Calculated properties

Crystal  Symmetry  Theory  Magnetic moment [Bohr magnetons per atom]
tetragonal ScTiAs  P4/nmm  PBEsol  0.00